First-principles data

Mg3CdZn4O8 [Pm, No. 6], -1% uniaxial deformation along [001]
functional: PBEsol
cell volume per atom: 12.3 A^3/atom

Sc3In2N5 [C2/m, No. 12], +0.5% uniaxial deformation along [001]
functional: MACE-MPA-0 (machine-learned potential)
cell volume per atom: 12.1 A^3/atom

CaV4O8 [R-3m, No. 166]
functional: SevenNet-0 (machine-learned potential)
cell volume per atom: 13.2 A^3/atom

Cr2SbTe [P-6m2, No. 187], (0001) plane strained biaxially by +2.4%
functional: r²SCAN
cell volume per atom: 23.0 A^3/atom